Calculated properties

formula, space group, functional, position of the reflectivity dip [nm], reflectivity at the dip wavelength [%]
LaMg3Ge2, "C2/m, #12", r2SCAN, 650, 49
VCrZn4, F-43m, r2SCAN, 470, 52
Hf4C2Se, "R-3m, #166", r2SCAN, 400, 31
Ti4GaAl, "C2/m, #12", r2SCAN, 490, 52
TiV3, "Fm-3m, #225", r2SCAN, 490, 47
Mg2Ni3In2, "R-3m, #166", r2SCAN, 460, 38
La2Al3Ge, "Pmm2, #25", r2SCAN, 490, 44
Mg3Rh2Cd3, "P-62m, #189", r2SCAN, 450, 53
La3PtAl3Ge2, "P-62m, #189", r2SCAN, 440, 51
TiRuPtZn, "F-43m, #216", r2SCAN, 540, 47
ZrTiMoPt, "F-43m, #216", r2SCAN, 580, 54
Zr3IrPd2, "Cmmm, #65", r2SCAN, 400, 37